DFT results

compound & space group & system & method & result \\
\hline
ordered Sr0.2Ca0.8S & R-3m & - & PET-OMAD-S (machine-learned potential) & energy of formation -2.2 eV/atom \\
Ti3NiSi4 & Pm & +1.5% uniaxial strain along [001] & MACE-MPA-0 (machine-learned potential) & volume 14 Å³/atom \\